DyRh3B2 (P6/mmm); r²SCAN; bulk modulus: 228 GPa
GaZn3Rb2P4 (C222); phonons alone in r2SCAN, at 300 K; mean free path of electrons at 300 K in r2SCAN: 6.7 nm
NaRuAs (P4/nmm); PBE; volume: 19.5 Å³ per atom
Sn17In2 (P1); r2SCAN+rVV10 with independent particles and HSE06's gap, at long wavelengths; long-wave birefringence by independent particles: 0.489; long-wave refractive index by independent particles: 4.38
Nb3V4Pd (Im-3m), wavelength: 633, thickness: 10; r2SCAN, from the optical spectrum; plasma energy of the free electrons: 5.46 eV
CdLiSb3O6 (R3); r²SCAN; volume: 16.8 Å³ per atom
AlGaCuSbTe2 (Imm2); r²SCAN; formation energy: -0.33 eV per atom
CeZr2O6 (Pca21); r²SCAN; largest longitudinal piezoelectric stress coefficient: 1.57 C/m²; largest longitudinal piezoelectric strain coefficient: 6.6 pC/N; largest longitudinal piezoelectric voltage coefficient: 26.6 mV m/N; largest piezoelectric shear coefficient: 8.4 pC/N; hydrostatic piezoelectric coefficient: 10.9 pC/N; largest coupling of a longitudinal thickness vibration: 3.9 %
NaKSO4 (Cmcm); r²SCAN; density: 2.64 g/cm³; cohesive energy: 4.31 eV/atom
HfNI (Cmcm); r2SCAN+D4; lowest optical vibration at Γ: 34 cm⁻¹; highest vibration at Γ, with the longitudinal shift: 670 cm⁻¹
ZrSiS (P4/nmm); PBEsol; product of λ and the phonons' mean square energy: 136 meV²; logarithmic mean energy of the phonons that couple: 29.7 meV
BiLiS2 (R-3m); HSE06; theoretical band gap: 2.02 eV